r²SCAN run on GaAl₇N₈ in Cm, No. 8, vanadium substitutional on Al, atomically ordered alloy, substitution at the 4b Wyckoff site, 4 neighbouring N atoms, average site–N distance 1.89 Å finished: shortest V–N bond length, q = -1 = 2.05 Å, off-center displacement of V (charge state -1) = 0.07 Å
DD-RSH-CAM run on Ta3N5 in Cmcm, vanadium (V, which isn't a vacancy) on Ta's site, on the 8f site with 6 N neighbours at a mean 2.09 Å finished: shortest V–N bond length, q = +4 = 1.79 Å, off-center displacement of V (charge state +4) = 0.37 Å, shortest V–N bond length, q = +3 = 1.85 Å, off-center displacement of V (charge state +3) = 0.64 Å, shortest V–N bond length, q = 0 = 1.72 Å, off-center displacement of V (charge state 0) = 0.17 Å